Simulation summary

## Mg<sub>4</sub>Bi<sub>6</sub>O<sub>13</sub> (Amm2)
hybrid DFT (HSE06) results
computed band gap: 3.20 eV